Computed values

| Crystal | Symmetry | Case | experimental value | Method | Remark | Result |
|---|---|---|---|---|---|---|
| Al3 Cu1 Ir1 Ni1 Y3 | P-6 | - | - | SevenNet-0 (machine-learned potential) | - | shear modulus (VRH average) 21.40 GPa; VRH Young's modulus 59.52 GPa; max. Γ phonon freq. (computed cell) 295.7 cm⁻¹; enthalpy of mixing ΔH_mix from the P-62m end members Y3IrNi2Al3 and Y3IrCu2Al3 -2.052 meV atom⁻¹; ν (Hill average) 0.391; isotropic aggregate V_P 4.322 km/s |
| Nb3Pd2Al3 | P-62m | - | - | PBEsol+DMFT | - | largest long-lived d-shell local moment in the paramagnetic state 0.129 Bohr magnetons; maximum short-time (τ = 0) d-shell moment 1.765 Bohr magnetons; mass enhancement factor 1.104 |
| As1 Sc1 Te1 | P4/nmm | (100) slab, t_film = 3.9 Å | - | HSE | doubtful: it includes the strain energy of another functional's geometry | specific surface energy 0.4 J m-2 |
| C2 Sn2 Ta3 Ti1 | P3m1 | - | - | PET-OMat-S (machine-learned potential) | - | atomic volume 16 Å³/atom |
| F2 H1 Li1 | R-3m | neutral hydrogen-site vacancy (VH), supercell size: 32 atoms | - | LDA | - | net spin magnetic moment per cell 1 Bohr magnetons; largest local spin magnetic moment μ_spin 0.364 Bohr magnetons |
| Cu1 La1 Rh1 Y1 | F-43m | (110) slab, t_film = 9.9 Å | - | GGA-PBEsol | - | specific surface energy 0.9 J m-2 |
| Ir1 O4 Ru1 | I4_1md | (100) slab, t_film = 9.5 Å | - | HSE | - | WF 6.1 eV |
| chalcopyrite AgInS2 | I-42d | Mo substituting for Ag, 1 in 8 | - | GGA-PBEsol | doubtful | net spin magnetic moment per cell 0.192 Bohr magnetons; largest local spin magnetic moment μ_spin 0.057 Bohr magnetons |
| C2 Ta1 Ti3 | P6_3/mmc | neutral tantalum-on-titanium antisite defect (TaTi) (6-fold site), supercell size: 48 atoms | - | GGA-PBEsol | - | D(E) averaged from about 0.4 eV below to about 0.4 eV above E_F 0.596 states/eV per atom |
| La1 Li2 Na1 P2 | P-3m1 | (11-20) slab, t_film = 6.4 Å | - | HSE | - | ionisation energy 4.1 eV |
| Ag1 Au5 Sb4 Sn4 | P-1 | - | - | PET-MAD-S 1.6 (machine-learned potential) | - | Debye temperature derived from elastic moduli 167.7 K |
| Sb1 Se3 Si1 | R-3 | isolated sheet, 1 monolayer | - | PBEsol+D3 | - | conduction band minimum below the vacuum level 4.1 eV |
| A-type Y2O3 | P-3m1 | (10-11) slab, t_film = 16.6 Å | Y2O3 (Ia-3): electron affinity = 1.84 eV | HSE | - | conduction band minimum below the vacuum level 1.1 eV |
| ordered Ga0.8Al0.2As | I-4m2 | - | Ga0.8Al0.2As (alloy, F-43m): band gap = 1.76 eV (film, low temperature, -400 mV bias, photocurrent onset) | SG4 | - | calculated widest DOS gap near the Fermi level E_F 0.686 eV; calculated energy separation between the highest filled and lowest empty states 0.686 eV |
| B6 Ta4 V1 | P2/m | - | - | OFR2 | - | calculated bandgap 0.0 eV |
| ordered Cu2Te0.5Se2.5 | Pmmn | arsenic atom occupying a selenium lattice site (AsSe) (next to 4 Cu), site fraction 1/20 | - | r²SCAN | - | cell parameter a 7.543 Å; unit cell dimension b 8.326 Å; c 6.625 Å; mean distance between the dopant and its 4 nearest neighbours 2.357 Å; relative change in volume per atom -0.770 % |
| Ag6 Nb1 Ta2 | R-3m | - | - | LDA | - | calculated bandgap 0.0 eV |
| O4 Ti1 W1 | Pmc2_1 | - | - | GGA-PBEsol | - | atomic volume 16 Å³/atom |
| MgGa | Cmcm | - | - | r²SCAN | - | cell parameter a 3.971 Å; unit cell dimension b 9.684 Å; c 4.085 Å; mass density 3.976 g cm⁻³; mean nearest-neighbour distance 2.629 Å; minimum atomic pair distance r_min 2.534 Å |
| N4 Y3 Zr2 | P-3m1 | neutral nitrogen-site vacancy (VN) (site 2 of 2), supercell size: 36 atoms | - | r2SCAN-L | - | D(E) averaged from about 0.4 eV below to about 0.4 eV above E_F 0.420 states/eV per atom |
| ordered Cd0.4Zn0.6S0.6Se0.4 | Imm2 | (100) slab, t_film = 7.9 Å | - | HSE | - | calculated bandgap 2.8 eV |
| AgCu5 | Amm2 | - | - | r²SCAN | - | atomic volume 13 Å³/atom |
| Al1 As2 In6 Sb5 | Cm | neutral antimony-on-indium antisite defect (SbIn) (site 5 of 6), 42-atom simulation cell, with respect to the elemental phases | - | SevenNet-0 (machine-learned potential) | - | formation energy 0.7 eV |
| Pd6Ge2As | P-62m | (10-10) surface, 5.9 Å film | - | HSE | doubtful: it includes the strain energy of another functional's geometry | specific surface energy 1.4 J m-2 |